crystal	symmetry	case	functional	remark	initial-state ΔBE(Cu 2p) vs. defect-free crystal (single atom at r = 2.5 Å from defect center) [eV]	Cu 2p BE(defective) − BE(pristine), initial state only, 2-atom mean for the lower-valued of 2 kinds of site at 2.7 Å from the defect centre [eV]	initial-state ΔEB(Cu 2p) w.r.t. perfect crystal (avg. of 2 atoms at r = 2.7 Å from defect center, higher-valued of 2 site types at this r) [eV]	initial-state Cu 2p core-level binding-energy shift relative to the perfect crystal, averaged over 2 atoms 3.1 Å from the defect center [eV]	initial-state ΔBE(Cu 2p) vs. defect-free crystal (single atom at r = 3.4 Å from defect center) [eV]	initial-state Cu 2p core-level binding-energy shift relative to the perfect crystal, averaged over 2 atoms 3.5 Å from the defect center [eV]
Cu2O	Pn-3m	Zn_Cu, charge state -1	r²SCAN	such values missed their lab check, which had only other elements	-0.57	-0.56	-0.45	-0.51	-0.55	-0.48